Calculated properties

Al (Fm-3m), free-standing 0.87 nm diameter [100] nanowire, 15 atoms per repeat, 300 K, current along the wire by r2SCAN (remark: not checked against measurements) => ballistic conductance 8.62 G₀, ballistic conductance per cross-sectional area 1.12 ×10¹⁵ S/m², ratio to the bulk's ballistic conductance per area 0.759, ratio to the bulk's conductivity (at the same constant relaxation time) 0.538
molybdenum phosphide (MoP) (P-6m2), free-standing [10-10] NW (diameter 0.81 nm), periodic Mo10P10 cell of 20 atoms, current parallel to the wire, at 300 K by r2SCAN (remark: not checked against measurements; partly reconstructed from the ideal cut; gapped, so only thermal carriers conduct and the value is very unsure; another spin state competes) => ballistic conductance 0.422 G₀, ballistic conductance per cross-sectional area 0.0635 ×10¹⁵ S/m², ratio to the bulk's ballistic conductance per area 0.107, ratio to the bulk's conductivity (at the same constant relaxation time) 0.0191
Os (P63/mmc), free-standing 0.81 nm diameter [2-1-10] nanowire, 10 atoms per repeat, 300 K, current along the wire by r2SCAN (remark: not checked against measurements; magnetic here, unlike the bulk, perhaps spuriously; functionals differ widely on its moments; its moments gain little, and may vanish with more k-points) => ballistic conductance 8.90 G₀, ballistic conductance per cross-sectional area 1.35 ×10¹⁵ S/m², ratio to the bulk's ballistic conductance per area 1.15, ratio to the bulk's conductivity (at the same constant relaxation time) 0.703, share of the ballistic conductance in the majority spin channel 52 %
cobalt monosilicide (CoSi) (P2_13), free-standing [100] NW (diameter 0.78 nm), periodic Co10Si10 cell of 20 atoms, current parallel to the wire, at 300 K by r2SCAN (remark: not checked against measurements; magnetic here, unlike the bulk, perhaps spuriously; functionals differ widely on its moments) => ballistic conductance 1.83 G₀, ballistic conductance per cross-sectional area 0.295 ×10¹⁵ S/m², ratio to the bulk's ballistic conductance per area 4.50, ratio to the bulk's conductivity (at the same constant relaxation time) 7.87, share of the ballistic conductance in the majority spin channel 28 %
titanium mononitride (TiN) (Fm-3m), free-standing [100] NW (diameter 0.59 nm), periodic Ti6N6 cell of 12 atoms, current parallel to the wire, at 300 K by r2SCAN (remark: not checked against measurements) => ballistic conductance 4.96 G₀, ballistic conductance per cross-sectional area 1.43 ×10¹⁵ S/m², ratio to the bulk's ballistic conductance per area 1.27, ratio to the bulk's conductivity (at the same constant relaxation time) 0.965
elemental silver (Ag) (Fm-3m), free-standing [110] NW (diameter 0.55 nm), 4 atoms/cell, 300 K, I ∥ wire axis by RPBE on rescaled r2SCAN geometries (remark: not checked against measurements) => ballistic conductance 3.00 G₀, ballistic conductance per cross-sectional area 0.928 ×10¹⁵ S/m², ratio to the bulk's ballistic conductance per area 1.07, ratio to the bulk's conductivity (at the same constant relaxation time) 1.04
palladium silicide (Pd2Si) (P-62m), free-standing [0001] NW (diameter 0.96 nm), periodic Pd12Si6 cell of 18 atoms, current parallel to the wire, at 300 K by PBEsol + non-self-consistent spin-orbit coupling on rescaled r2SCAN geometries (remark: not checked against measurements) => ballistic conductance (Fermi level shifted by -0.2 eV) 5.58 G₀, ballistic conductance (Fermi level shifted by -0.1 eV) 6.56 G₀, ballistic conductance (Fermi level shifted by +0.1 eV) 5.22 G₀, ballistic conductance (Fermi level shifted by +0.2 eV) 5.05 G₀
tantalum mononitride (TaN) (P-6m2), free-standing [2-1-10] NW (diameter 1.14 nm), periodic Ta14N14 cell of 28 atoms, current parallel to the wire, at 300 K by PBEsol on rescaled r2SCAN geometries (remark: not checked against measurements) => ballistic conductance 5.93 G₀, ballistic conductance per cross-sectional area 0.451 ×10¹⁵ S/m², ratio to the bulk's ballistic conductance per area 9.72, ratio to the bulk's conductivity (at the same constant relaxation time) 8.95, share of the ballistic conductance in the majority spin channel 48 %
niobium arsenide (NbAs) (I4_1md), free-standing [100] NW (diameter 0.62 nm), periodic Nb3As3 cell of 6 atoms, current parallel to the wire, at 300 K by RPBE on rescaled r2SCAN geometries (remark: not checked against measurements) => ballistic conductance 4.99 G₀, ballistic conductance per cross-sectional area 1.24 ×10¹⁵ S/m², ratio to the bulk's ballistic conductance per area 23.2, ratio to the bulk's conductivity (at the same constant relaxation time) 25.6
WC (P-6m2), free-standing 0.97 nm diameter [10-10] nanowire, 36 atoms per repeat, as W18C18, 300 K, current along the wire by r2SCAN (remark: not checked against measurements; a slightly lower magnetic state may exist) => ballistic conductance (Fermi level shifted by -0.2 eV) 2.35 G₀, ballistic conductance (Fermi level shifted by -0.1 eV) 1.68 G₀, ballistic conductance (Fermi level shifted by +0.1 eV) 3.38 G₀, ballistic conductance (Fermi level shifted by +0.2 eV) 2.38 G₀
Co (P63/mmc), free-standing 0.98 nm diameter [2-1-10] nanowire, 18 atoms per repeat, 300 K, current along the wire by r2SCAN on rescaled PBEsol geometries (remark: not checked against measurements; a lower magnetic state may have been missed) => ballistic conductance (Fermi level shifted by -0.2 eV) 12.4 G₀, ballistic conductance (Fermi level shifted by -0.1 eV) 12.4 G₀, ballistic conductance (Fermi level shifted by +0.1 eV) 13.5 G₀, ballistic conductance (Fermi level shifted by +0.2 eV) 13.2 G₀
TiSi (Pnma), free-standing 0.76 nm diameter [100] nanowire, 20 atoms per repeat, as Ti10Si10, 300 K, current along the wire by RPBE on rescaled r2SCAN geometries (remark: not checked against measurements; functionals differ widely on its moments) => ballistic conductance (Fermi level shifted by -0.2 eV) 0.655 G₀, ballistic conductance (Fermi level shifted by -0.1 eV) 1.03 G₀, ballistic conductance (Fermi level shifted by +0.1 eV) 1.95 G₀, ballistic conductance (Fermi level shifted by +0.2 eV) 1.46 G₀
Ir (Fm-3m), free-standing 0.65 nm diameter [100] nanowire, 9 atoms per repeat, 300 K, current along the wire by PBEsol on rescaled r2SCAN geometries (remark: not checked against measurements; functionals differ widely on its moments; its moments gain little, and may vanish with more k-points) => ballistic conductance (Fermi level shifted by -0.2 eV) 6.19 G₀, ballistic conductance (Fermi level shifted by -0.1 eV) 5.29 G₀, ballistic conductance (Fermi level shifted by +0.1 eV) 4.91 G₀, ballistic conductance (Fermi level shifted by +0.2 eV) 6.02 G₀
NiAl (Pm-3m), free-standing 0.61 nm diameter [110] nanowire, 10 atoms per repeat, as Al5Ni5, 300 K, current along the wire by r2SCAN (remark: not checked against measurements; magnetic here, unlike the bulk, perhaps spuriously; functionals differ widely on its moments; its moments gain little, and may vanish with more k-points) => ballistic conductance 4.00 G₀, ballistic conductance per cross-sectional area 1.07 ×10¹⁵ S/m², ratio to the bulk's ballistic conductance per area 1.04, ratio to the bulk's conductivity (at the same constant relaxation time) 0.792, share of the ballistic conductance in the majority spin channel 54 %
metallic rhodium (Rh) (Fm-3m), free-standing [111] NW (diameter 0.43 nm), 7 atoms/cell, 300 K, I ∥ wire axis by r2SCAN (remark: not checked against measurements; magnetic here, unlike the bulk, perhaps spuriously; functionals differ widely on its moments) => ballistic conductance 2.54 G₀, ballistic conductance per cross-sectional area 1.34 ×10¹⁵ S/m², ratio to the bulk's ballistic conductance per area 0.609, ratio to the bulk's conductivity (at the same constant relaxation time) 0.396, share of the ballistic conductance in the majority spin channel 58 %
ruthenium aluminide (RuAl) (Pm-3m), free-standing [110] NW (diameter 0.98 nm), periodic Al12Ru12 cell of 24 atoms, current parallel to the wire, at 300 K by r2SCAN (remark: not checked against measurements; magnetic here, unlike the bulk, perhaps spuriously) => ballistic conductance 7.43 G₀, ballistic conductance per cross-sectional area 0.763 ×10¹⁵ S/m², ratio to the bulk's ballistic conductance per area 0.560, ratio to the bulk's conductivity (at the same constant relaxation time) 0.372, share of the ballistic conductance in the majority spin channel 50 %
Ru2Si (Pnma), free-standing [010] NW (diameter 0.45 nm), periodic Ru3Si2 cell of 5 atoms, current parallel to the wire, at 300 K by PBEsol on rescaled r2SCAN geometries (remark: not checked against measurements) => ballistic conductance 2.04 G₀, ballistic conductance per cross-sectional area 0.984 ×10¹⁵ S/m², ratio to the bulk's ballistic conductance per area 1.31, ratio to the bulk's conductivity (at the same constant relaxation time) 1.96, share of the ballistic conductance in the majority spin channel 43 %
tungsten disilicide (WSi2) (I4/mmm), free-standing [100] NW (diameter 0.8 nm), periodic W4Si8 cell of 12 atoms, current parallel to the wire, at 300 K by PBEsol + non-self-consistent spin-orbit coupling on rescaled r2SCAN geometries (remark: not checked against measurements) => ballistic conductance (Fermi level shifted by -0.2 eV) 3.77 G₀, ballistic conductance (Fermi level shifted by -0.1 eV) 2.69 G₀, ballistic conductance (Fermi level shifted by +0.1 eV) 3.34 G₀, ballistic conductance (Fermi level shifted by +0.2 eV) 2.25 G₀
niobium metal (Nb) (Im-3m), free-standing [100] NW (diameter 1.06 nm), 16 atoms/cell, 300 K, I ∥ wire axis by PBEsol on rescaled r2SCAN geometries (remark: not checked against measurements; the k-mesh may miscount a channel; run without spin, though it may be magnetic) => ballistic conductance 11.9 G₀, ballistic conductance per cross-sectional area 1.07 ×10¹⁵ S/m², ratio to the bulk's ballistic conductance per area 0.540, ratio to the bulk's conductivity (at the same constant relaxation time) 0.377
NiSi (Pnma), free-standing 1.26 nm diameter [001] nanowire, 58 atoms per repeat, as Ni29Si29, 300 K, current along the wire by r2SCAN (remark: not checked against measurements; partly reconstructed from the ideal cut) => ballistic conductance 5.01 G₀, ballistic conductance per cross-sectional area 0.314 ×10¹⁵ S/m², ratio to the bulk's ballistic conductance per area 0.624, ratio to the bulk's conductivity (at the same constant relaxation time) 0.228
TaAs (I41md), free-standing 0.8 nm diameter [110] nanowire, 14 atoms per repeat, as Ta7As7, 300 K, current along the wire by r2SCAN (remark: not checked against measurements; partly reconstructed from the ideal cut) => ballistic conductance (Fermi level shifted by -0.2 eV) 1.57 G₀, ballistic conductance (Fermi level shifted by -0.1 eV) 1.17 G₀, ballistic conductance (Fermi level shifted by +0.1 eV) 2.28 G₀, ballistic conductance (Fermi level shifted by +0.2 eV) 2.85 G₀
Mo (Im-3m), free-standing 1.64 nm diameter [111] nanowire, 37 atoms per repeat, 300 K, current along the wire by PBEsol on rescaled r2SCAN geometries (remark: not checked against measurements; the k-mesh may miscount a channel) => ballistic conductance 36.8 G₀, ballistic conductance per cross-sectional area 1.36 ×10¹⁵ S/m², ratio to the bulk's ballistic conductance per area 1.06, ratio to the bulk's conductivity (at the same constant relaxation time) 0.739
CoAl (Pm-3m), free-standing 0.93 nm diameter [110] nanowire, 24 atoms per repeat, as Al12Co12, 300 K, current along the wire by RPBE on rescaled PBEsol geometries (remark: not checked against measurements) => ballistic conductance 5.37 G₀, ballistic conductance per cross-sectional area 0.595 ×10¹⁵ S/m², ratio to the bulk's ballistic conductance per area 1.42, ratio to the bulk's conductivity (at the same constant relaxation time) 1.22, share of the ballistic conductance in the majority spin channel 55 %
gold (Au) (Fm-3m), free-standing [100] NW (diameter 0.87 nm), 14 atoms/cell, 300 K, I ∥ wire axis by r2SCAN (remark: not checked against measurements; partly reconstructed from the ideal cut) => ballistic conductance 7.95 G₀, ballistic conductance per cross-sectional area 1.03 ×10¹⁵ S/m², ratio to the bulk's ballistic conductance per area 1.19, ratio to the bulk's conductivity (at the same constant relaxation time) 0.995
tantalum metal (Ta) (Im-3m), free-standing [100] NW (diameter 1.32 nm), 25 atoms/cell, 300 K, I ∥ wire axis by PBEsol + non-self-consistent spin-orbit coupling on rescaled r2SCAN geometries (remark: not checked against measurements; functionals differ widely on its moments) => ballistic conductance 24.2 G₀, ballistic conductance per cross-sectional area 1.39 ×10¹⁵ S/m², ratio to the bulk's ballistic conductance per area 0.747, ratio to the bulk's conductivity (at the same constant relaxation time) 0.483
zirconium mononitride (ZrN) (Fm-3m), free-standing [110] NW (diameter 0.43 nm), periodic Zr2N2 cell of 4 atoms, current parallel to the wire, at 300 K by PBEsol on rescaled r2SCAN geometries (remark: not checked against measurements) => ballistic conductance (Fermi level shifted by -0.2 eV) 1.01 G₀, ballistic conductance (Fermi level shifted by -0.1 eV) 0.619 G₀, ballistic conductance (Fermi level shifted by +0.1 eV) 0.449 G₀, ballistic conductance (Fermi level shifted by +0.2 eV) 0.987 G₀
IrAl (Pm-3m), free-standing [100] NW (diameter 0.48 nm), periodic Al2Ir2 cell of 4 atoms, current parallel to the wire, at 300 K by r2SCAN (remark: not checked against measurements; magnetic here, unlike the bulk, perhaps spuriously) => ballistic conductance 2.00 G₀, ballistic conductance per cross-sectional area 0.864 ×10¹⁵ S/m², ratio to the bulk's ballistic conductance per area 2.68, ratio to the bulk's conductivity (at the same constant relaxation time) 3.43, share of the ballistic conductance in the majority spin channel 50 %
niobium disilicide (NbSi2) (P6_222), free-standing [2-1-10] NW (diameter 0.48 nm), periodic Nb2Si4 cell of 6 atoms, current parallel to the wire, at 300 K by PBEsol on rescaled r2SCAN geometries (remark: not checked against measurements; partly reconstructed from the ideal cut) => ballistic conductance (Fermi level shifted by -0.2 eV) 0.996 G₀, ballistic conductance (Fermi level shifted by -0.1 eV) 0.865 G₀, ballistic conductance (Fermi level shifted by +0.1 eV) 1.78 G₀, ballistic conductance (Fermi level shifted by +0.2 eV) 2.97 G₀
copper dialuminide (CuAl2) (I4/mcm), free-standing [100] NW (diameter 1.35 nm), periodic Al40Cu20 cell of 60 atoms, current parallel to the wire, at 300 K by PBEsol on rescaled r2SCAN geometries (remark: not checked against measurements; partly reconstructed from the ideal cut; the k-mesh may miscount a channel) => ballistic conductance 8.23 G₀, ballistic conductance per cross-sectional area 0.442 ×10¹⁵ S/m², ratio to the bulk's ballistic conductance per area 0.463, ratio to the bulk's conductivity (at the same constant relaxation time) 0.222
MoSi2 (I4/mmm), free-standing 0.82 nm diameter [110] nanowire, 18 atoms per repeat, as Mo6Si12, 300 K, current along the wire by RPBE on rescaled r2SCAN geometries (remark: not checked against measurements; functionals differ widely on its moments; its moments gain little, and may vanish with more k-points) => ballistic conductance 5.88 G₀, ballistic conductance per cross-sectional area 0.843 ×10¹⁵ S/m², ratio to the bulk's ballistic conductance per area 7.28, ratio to the bulk's conductivity (at the same constant relaxation time) 5.25
RhAl (Pm-3m), free-standing 0.58 nm diameter [100] nanowire, 6 atoms per repeat, as Al3Rh3, 300 K, current along the wire by RPBE on rescaled r2SCAN geometries (remark: not checked against measurements) => ballistic conductance 3.19 G₀, ballistic conductance per cross-sectional area 0.906 ×10¹⁵ S/m², ratio to the bulk's ballistic conductance per area 1.89, ratio to the bulk's conductivity (at the same constant relaxation time) 1.32
titanium aluminide (TiAl) (P4/mmm), free-standing [110] NW (diameter 0.6 nm), indices of the four-atom cell, 5 atoms per repeat, as Al3Ti2, 300 K, current along the wire by RPBE on rescaled r2SCAN geometries (remark: not checked against measurements) => ballistic conductance (Fermi level shifted by -0.2 eV) 2.27 G₀, ballistic conductance (Fermi level shifted by -0.1 eV) 2.72 G₀, ballistic conductance (Fermi level shifted by +0.1 eV) 3.04 G₀, ballistic conductance (Fermi level shifted by +0.2 eV) 2.92 G₀